DFT results

At the rev-vdW-DF2 level, cyclo[C(CH3)(O)CHCHCHCH] adsorbed on Pt(111) shows a shortest O–Pt bond length between adsorbate and surface of 2.01 Å, a shortest C–Pt bond length between adsorbate and surface of 2.08 Å, a longest carbon-carbon bond length in the adsorbate of 1.57 Å and a C–O bond distance in the adsorbate of 1.40 Å.